Computed values

amorphous InGaZnO4, O atom (neighbours In at 2.13 Å (which has 5 O), Ga at 2.17 Å (5 O), In at 2.21 Å (5 O), In at 2.25 Å (6 O); 2.35 Å from the defect) at an O vacancy (charge +2; the missing O was bonded to 3 In and 1 Zn; nearest metals In at 2.2 Å, In at 2.4 Å, Zn at 2.5 Å, In at 2.5 Å and Zn at 3.1 Å)
functional: DFT-r2SCAN
remark: such values missed their lab check; a learned potential made the glass
¹⁷O quadrupole coupling C_Q (eQV_zz/h): 3.77 MHz
asymmetry ηQ of the quadrupole coupling tensor: 0.53